Computed values

Crystal	Symmetry	Case	Functional	Remark	Result
gaseous RhCp(CO)(py)	-	py: pyridine	PBE0-D3(BJ)	-	smallest Rh-C interatomic distance, central atom to ligand 1.812 Å; maximum centre–ligand Rh–C bond distance 2.318 Å; R(Rh-N), central atom-ligand 2.069 Å; IAO charge on the central Rh 0.49 e; q_Bader(Rh), central atom 0.46 e
amorphous InGaZnO4	-	O atom (bonded to 2 Ga and 1 Zn; 2.86 Å from the defect) at interstitial H (charge -1; as H on metal; nearest metals In at 1.8 Å, In at 2.0 Å, Ga at 2.7 Å, Zn at 2.7 Å and Zn at 3.0 Å)	DFT-r2SCAN	such values missed their lab check; a learned potential made the glass; usually not the lowest form at this charge; includes a lasting rearrangement of the glass	C_Q (e²qQ/h) of ¹⁷O 4.26 MHz; quadrupole asymmetry parameter η 0.36
Br-adsorbed Si(100) (θ = 10.2 Br/nm², clean starting surface: p(2×2), buckled dimers)	-	removal of one surface atom as SiBr4(g), surface unit cell of 1.18 nm²	RPBE//r2SCAN+rVV10	not checked against measurements; a rebuilt layer, which a real surface needn't reach; an upper bound	lowest-energy removal cost among the sites examined, any ligands taken off the surface -0.80 eV
gaseous CoCl2(C2H4)	-	-	PBE0-D3(BJ)	-	R(Co-Cl), central atom-ligand 2.133 Å; R(Co-C), central atom-ligand 2.244 Å; IAO charge on the central Co 1.21 e; q_Bader(Co), central atom 1.14 e
a single Cu adatom at an A step (with a square microfacet), with Bi in every second site of its edge, of Cu(111)	-	-	RPBE	the same calculation in r2SCAN+rVV10 missed its lab check on metal adatoms; the adatom is metastable, as it's lower once it enters or rearranges the surface; the added element's arrangement is assumed	atomic adsorption energy at the ascending step edge, relative to the free atom (negative if bound) -2.623 eV
fragmentation of gaseous FeO(OH)2 into FeO(OH) and OH⁻ upon electron capture	-	-	PBE0-D3(BJ)//ωB97X-D3(BJ)	not checked against measurements; the double hybrid and the other functionals disagree; a ground state's spin is unsure	thermodynamic threshold energy at 0 K 1.24 eV
amorphous In-Ga oxide (In:Ga = 1:1)	-	In atom (bonded to 4 O and 1 H; to 5 O without the defect; 1.98 Å from the defect) at interstitial H (charge -1; as H on metal; nearest metals Ga at 1.8 Å, In at 2.0 Å, In at 2.7 Å, In at 3.1 Å and In at 3.4 Å)	HSE06 on r2SCAN geometries	such values missed their lab check, which had only other elements; a learned potential made the glass; usually not the lowest form at this charge; includes a lasting rearrangement of the glass	¹¹⁵In quadrupolar coupling constant C_Q -294 MHz
3C-SiC	F-43m	interstitial Pt	DFT-HSE06	-	d_min(Pt–C), q = +2 1.85 Å; d_min(Pt–C), q = +1 1.96 Å; d_min(Pt–C), q = 0 1.99 Å
Al(CH3)BrCl(ads) → Al(CH3)Cl(ads) + Br(ads) on Al-terminated γ-TiAl(110)	-	-	rev-vdW-DF2	this method puts whole depositions too far uphill	reaction energy relative to isolated adsorbed species, without coadsorbate interactions 0.11 eV
GaN (P63mc) with S on 2.78% of the N sites (1.2×10²¹ cm⁻³)	-	periodic array of neutral dopants, at the undoped r2SCAN lattice, no spin-orbit coupling	DFT-r2SCAN	the same calculation in HSE06 missed its lab check	Drude effective mass in the c direction of the dopant-free host with the same number of electrons in rigid bands 0.429 m_0; optical effective mass for E ⊥ c (pure host, rigid bands, equal electron count) 0.482 m_0
SiClF* dissociation to SiF* + Cl* on the CoSi(100) surface exposing both Co and Si	-	-	harmonic transition-state theory on r2SCAN+rVV10//rev-vdW-DF2	the same calculation in rev-vdW-DF2 missed its lab check on barriers; the saddle has no imaginary mode on a rigid slab; the slab's lower magnetic state isn't used	log10(kf/s⁻¹) at 200 °C 8.7; log10(kf/s⁻¹) at 300 °C 9.5; log10(kf/s⁻¹) at 400 °C 10.0; log₁₀(k_−1/s⁻¹), reverse step, per site with θ = 1 for each reacting adsorbate, T = 300 °C 10.5
wurtzite polymorph of GaN	-	(0001) layer under equibiaxial strain of +3%, domain-wall-free polarity inversion through the h-BN-like layered structure	DFT (LDA)	not checked against measurements	polarization switching barrier 438.9 meV per formula unit
non-polar orthorhombic (Pbcn) HfO2 with Zr on 75% of the cation sites, with the dopants filling adjacent cation planes in turn, normal to the polar phase's c axis	-	Zr24Hf8O64 cell at its equilibrium lattice parameters	DFT-r2SCAN	-	pseudocubic short-axis length 4.968 Å; intermediate pseudo-cubic cell parameter 5.230 Å; longest pseudocubic lattice parameter 5.727 Å
clean Ru(0001) surface	-	Cl atom (bonded to Al, and to Ru of the surface) of intact adsorbed AlMe2Cl, θ = 0.99 nm⁻²	r2SCAN on r2SCAN+rVV10 geometries	at best metastable, as a reacted form is lower	Bader charge on Cl in the ground state -0.72 e; Bader charge on Cl in the core-hole state, including the charge of the hole -0.10 e; adsorbate's uptake of Bader electrons in response to core ionisation (overstates the charge transfer) 0.50
Ga vacancy near the interface of Al2O3 on GaN(0001)	-	GaN side of interface 1, the Ga-face (0001) of GaN facing Al2O3, 3.4 Å in, 4 N neighbours	DFT-HSE06	one site in one model; the defect moves or rebonds away from this site; this method missed its lab check	isotropic N-14 hyperfine coupling constant of the atom with the largest spin density, charge state +4 50.7 MHz
GaMe3 adsorbed on Ir(111), with a quarter layer of O in fcc hollows (2×2)	-	coverage 0.98 per nm², reacted: split into GaCH3 (on Ir) and 2 × CH3 (on Ir), 2 Ga-C bonds opened	vdW-DF2	not checked against measurements; other products may be lower	reactive adsorption energy E_ads vs. gas-phase adsorbate (more negative = stronger binding) -2.03 eV
amorphous Al2O3 with 7.2 F per nm²	-	(dimethylamino)trimethylsilane adsorbed, 1.11 nm² cell	transition-state theory on rev-vdW-DF2//r2SCAN+rVV10	not checked against measurements; one patch of a glass that a learned potential made; the slab has a lower form	Arrhenius parameter Ea of molecular desorption at 250 °C 1.60 eV; 150 °C rate constant for desorption as the intact molecule, as log10(k/s⁻¹) 0.7; 250 °C rate constant for desorption as the intact molecule, as log10(k/s⁻¹) 4.4; 350 °C rate constant for desorption as the intact molecule, as log10(k/s⁻¹) 6.8; 450 °C rate constant for desorption as the intact molecule, as log10(k/s⁻¹) 8.6
amorphous mixed oxide of indium, gallium and zinc in the atomic proportions 1:1:2	-	In atom (bonded to 5 O at 2.04 to 2.25 Å), undefected host, quenched structure no. 5	LAK on r2SCAN geometries	such values missed their lab check, which had only other elements; a learned potential made the glass	¹¹⁵In quadrupolar coupling constant C_Q -250 MHz
CCO* → C2* + O* on Rh(111) with 7.9 × 10¹⁴ O atoms/cm² present beforehand	-	1.01 nm² surface supercell	rev-vdW-DF2	this method missed its lab check on clean surfaces' barriers; the layer rearranges into a higher form than its reference, and a lower one may exist; the search may have missed a lower arrangement of the layer	forward barrier Ea,fwd, referenced to the adsorbed reactant 3.55 eV; reverse activation barrier from the separately adsorbed products 0.78 eV; transition-state destabilization relative to the clean surface, both energies referenced to the gas (positive = less stable) 1.98 eV
a Ge dangling bond (backed by two Si and one Ge) with added H near the interface of SiO2 on relaxed Si0.25Ge0.75(001)	-	1.4 Å into the Si0.25Ge0.75 from interface 1	HISS	one site in one model; a lower structure may be missing; the same calculation in HSE06 missed its lab check	final-minus-initial energy of the passivation reaction, exchanging atoms with molecular H2, at EF = Ev + Eg/2 of Si0.25Ge0.75 -0.89 eV
cluster of 2 Cu atoms on Ti(0001)	-	most stable configuration found, no reaction with the surface	DFT-PBEsol	the same calculation in r2SCAN+rVV10 missed its lab check; the program warned about an electronic state; the slab's magnetism may be an artefact	cluster binding energy per atom vs. separated adatoms on the surface (positive = bound) 0.12 eV; dissociation energy for loss of one atom as an isolated adatom 0.24 eV; per-atom energy with the bulk metal as zero 0.08 eV; Eb = (E_slab + n E_atom − E_cluster/slab)/n 4.00 eV
HfZrO4	Pc	W on Hf's site, an ordered alloy, in its lowest form at each charge	DD-r2SCAN	not checked against measurements	V_rel (q = +1, EF = VBM) -4.5 Å^3; relaxation volume at charge +1, Fermi level at the bottom of the conduction band -2.3 Å^3
gas-phase dissociative ionization e⁻ + C6H5Cl → C6H4Cl⁺ (SMILES Clc1[c]cccc1) + H + 2 e⁻	-	parent molecule: chlorobenzene	CCSD(T)//ωB97X-D3(BJ)	-	thermodynamic threshold energy at 0 K 13.56 eV
TaC(100)-supported Pt_2 cluster (bare support)	-	most stable flat-lying geometry	r2SCAN+rVV10	-	shortest intracluster Pt–Pt distance 2.63 Å; minimum distance to surface C atoms 1.96 Å; cluster net charge from Bader analysis -1.03 e; cluster-projected net spin moment, Hirshfeld scheme 0.0 μ_B; adhesion energy relative to the free cluster frozen in its supported geometry (positive = bound) 7.90 eV